{"compound": "reaction ZrFCl(g) + e⁻ → ZrF⁺(g) + Cl(g) + 2e⁻", "method": "B2GP-PLYP-D3(BJ)//ωB97X-D3(BJ)", "remark": "not checked against measurements", "reaction threshold energy from thermochemistry at 0 K [eV]": 11.91}
{"compound": "gas-phase dissociative ionization e⁻ + TeMe(SiH3) → Te(SiH3)⁺ + CH3 + 2 e⁻", "method": "r2SCAN-D4//ωB97X-D3(BJ)", "remark": "not checked against measurements", "reaction threshold energy from thermochemistry at 0 K [eV]": 10.53}
{"compound": "I⁺ fragment ion production via e⁻ + MgClI → MgCl + I⁺ + 2e⁻ in the gas phase", "method": "PBE0-D3(BJ)//ωB97X-D3(BJ)", "remark": "not checked against measurements", "reaction threshold energy from thermochemistry at 0 K [eV]": 13.69}
{"compound": "gas-phase dissociative ionization e⁻ + Cu(OMe)2 → Cu(OMe) + OCH3⁺ (rearranged) + 2 e⁻", "method": "r2SCAN-D4//ωB97X-D3(BJ)", "remark": "not checked against measurements; the double hybrid and the other functionals disagree", "reaction threshold energy from thermochemistry at 0 K [eV]": 10.46}
{"compound": "the gas-phase dissociative ionization e⁻ + SFCl → SF + Cl⁺ + 2 e⁻", "method": "r2SCAN-D4//ωB97X-D3(BJ)", "remark": "not checked against measurements", "reaction threshold energy from thermochemistry at 0 K [eV]": 15.88}
{"compound": "the gas-phase dissociative ionization e⁻ + NCl3 → NCl2 + Cl⁺ + 2 e⁻", "method": "B2GP-PLYP-D3(BJ)//ωB97X-D3(BJ)", "remark": "not checked against measurements", "reaction threshold energy from thermochemistry at 0 K [eV]": 14.26}
{"compound": "H⁺ fragment ion production via e⁻ + CHCl₃ → CCl₃ + H⁺ + 2e⁻ in the gas phase", "method": "B2GP-PLYP-D3(BJ)//ωB97X-D3(BJ)", "remark": "this method's mean absolute error is over its lab check's limit", "reaction threshold energy from thermochemistry at 0 K [eV]": 17.43}
{"compound": "the gas-phase dissociative ionization e⁻ + Pd(PF3)3 → Pd(PF3)2⁺ + PF3 + 2 e⁻", "method": "B2GP-PLYP-D3(BJ)//ωB97X-D3(BJ)", "remark": "not checked against measurements", "reaction threshold energy from thermochemistry at 0 K [eV]": 9.74}
{"compound": "gas-phase dissociative electron attachment e⁻ + BCl(NEt2) → B(NEt2) + Cl⁻", "method": "ωB97M-V//ωB97X-D3(BJ)", "remark": "not checked against measurements", "reaction threshold energy from thermochemistry at 0 K [eV]": 0.06}
{"compound": "gas-phase dissociative electron attachment e⁻ + HfCp(NH2) → Hf(NH2) + Cp⁻", "method": "PBE0-D3(BJ)//ωB97X-D3(BJ)", "remark": "not checked against measurements", "reaction threshold energy from thermochemistry at 0 K [eV]": 2.58}
{"compound": "the gas-phase ion-pair formation e⁻ + AlMe(NH2)2 → Al(NH2)2⁺ + CH3⁻ + e⁻", "method": "ωB97M-V//ωB97X-D3(BJ)", "remark": "not checked against measurements", "reaction threshold energy from thermochemistry at 0 K [eV]": 10.19}
{"compound": "the gas-phase ion-pair formation e⁻ + GaCl2(NSi2H6) → GaCl2⁻ + NSi2H6⁺ (rearranged) + e⁻", "method": "PBE0-D3(BJ)//ωB97X-D3(BJ)", "remark": "not checked against measurements", "reaction threshold energy from thermochemistry at 0 K [eV]": 6.64}
{"compound": "gas-phase dissociative electron attachment e⁻ + MoPhCl5 → MoPhCl4 + Cl⁻", "method": "r2SCAN-D4//ωB97X-D3(BJ)", "remark": "not checked against measurements", "reaction threshold energy from thermochemistry at 0 K [eV]": -2.13}
{"compound": "the gas-phase dissociative electron attachment e⁻ + IrO2Br2 → IrO2Br + Br⁻", "method": "ωB97M-V//ωB97X-D3(BJ)", "remark": "not checked against measurements", "reaction threshold energy from thermochemistry at 0 K [eV]": -2.43}
{"compound": "gas-phase ion-pair formation e⁻ + SnCl4(OMe2) → SnCl4⁻ + Me2O⁺ + e⁻", "method": "r2SCAN-D4//ωB97X-D3(BJ)", "remark": "not checked against measurements", "reaction threshold energy from thermochemistry at 0 K [eV]": 7.26}
{"compound": "the gas-phase dissociative electron attachment e⁻ + MnF2 → MnF + F⁻", "method": "r2SCAN-D4//ωB97X-D3(BJ)", "remark": "not checked against measurements", "reaction threshold energy from thermochemistry at 0 K [eV]": 2.26}
{"compound": "gas-phase dissociative ionization e⁻ + C3H8 → nPr⁺ (rearranged) + H + 2 e⁻", "system": "parent molecule: propane", "method": "ωB97M-V//ωB97X-D3(BJ)", "reaction threshold energy from thermochemistry at 0 K [eV]": 11.37}
{"compound": "gas-phase ion-pair formation e⁻ + Ti(NEtMe)2 → Ti(NEtMe)⁻ + NEtMe⁺ (rearranged) + e⁻", "method": "B2GP-PLYP-D3(BJ)//ωB97X-D3(BJ)", "remark": "not checked against measurements", "reaction threshold energy from thermochemistry at 0 K [eV]": 8.15}
{"compound": "gas-phase electron-impact dissociative ionization Cr(CO)₂ + e⁻ → CO⁺ + Cr(CO) + 2e⁻", "method": "r2SCAN-D4//ωB97X-D3(BJ)", "remark": "not checked against measurements", "reaction threshold energy from thermochemistry at 0 K [eV]": 14.85}
{"compound": "the gas-phase dissociative ionization e⁻ + HfH2F2 → HfH2F⁺ + F + 2 e⁻", "method": "CCSD(T)//ωB97X-D3(BJ)", "remark": "not checked against measurements", "reaction threshold energy from thermochemistry at 0 K [eV]": 14.72}
{"compound": "gas-phase ion-pair formation e⁻ + Ni(MeCp)(OH) → Ni(MeCp)⁺ + OH⁻ + e⁻", "method": "ωB97M-V//ωB97X-D3(BJ)", "remark": "not checked against measurements; a ground state's spin is unsure", "reaction threshold energy from thermochemistry at 0 K [eV]": 9.03}
{"compound": "gas-phase dissociative electron attachment e⁻ + SiF3(OEt) → SiF3 + OEt⁻", "method": "ωB97M-V//ωB97X-D3(BJ)", "remark": "not checked against measurements", "reaction threshold energy from thermochemistry at 0 K [eV]": 3.84}
{"compound": "the gas-phase dissociative ionization e⁻ + SiCl3I → SiCl2I + Cl⁺ + 2 e⁻", "method": "r2SCAN-D4//ωB97X-D3(BJ)", "remark": "not checked against measurements", "reaction threshold energy from thermochemistry at 0 K [eV]": 17.42}
{"compound": "gas-phase dissociative ionization e⁻ + GaCl2(OtBu) → GaCl(OtBu) + Cl⁺ + 2 e⁻", "method": "PBE0-D3(BJ)//ωB97X-D3(BJ)", "remark": "not checked against measurements", "reaction threshold energy from thermochemistry at 0 K [eV]": 17.10}